Simulation summary

InTaO4 (Cmmm), +4.5% biaxial strain in the (001) plane, other dimensions held; DD-RSH-CAM; calculated E_g^dir: 4.662 eV
α-B (R-3m, rhombohedral), at 10 GPa; AM05; calculated E_g^dir: 1.668 eV; vs lab value: B (amorphous): smallest direct gap = 1.38 eV (film, from spectral dependence of imaginary permittivity, optical constants)